{"formula": "PtCu4Ga", "sg": "P-3m1", "case": "(10-10) slab, 14.4 Å film", "xc": "DFT (PBEsol)", "mean density of states in a window of roughly ±0.2 eV centred on EF [states/eV per atom]": 0.312}
{"formula": "ErAgW2O8", "sg": "C2/m", "case": "neutral V_O defect (site 1 of 5), 24-atom cell", "xc": "r2SCAN0", "remark": "doubtful", "calculated widest gap in the density of states around EF [eV]": 2.982}
{"formula": "BaGa2Ge2", "sg": "I4/mmm", "case": "(100) slab, 13.4 Å film", "xc": "HSE12s", "calculated Eg [eV]": 0.00}
{"formula": "Lu3NiGa2InGe2", "sg": "Amm2", "xc": "PET-OMat-S (machine-learned potential)", "transverse sound velocity vt of the polycrystalline aggregate [km s⁻¹]": 1.944, "ΘD (elastic) [K]": 240.4}